amorphous InGaZnO4, In atom (bonded to 5 O; 3.89 Å from the defect) at an O vacancy holding one H (charge -1; as H on metal; the missing O was bonded to 3 In; nearest metals In at 1.9 Å, In at 2.0 Å, In at 2.2 Å, Zn at 3.0 Å and In at 3.1 Å) by r²SCAN (remark: such values missed their lab check, which had only other elements; a learned potential made the glass; it may ionize in a larger cell; metals trap two of the electrons, and in HSE06 such forms are almost never as stable as charge +1; the sign means little, as η is near 1) → indium-115 quadrupolar coupling C_Q -245 MHz, asymmetry parameter of the nuclear quadrupole interaction 0.96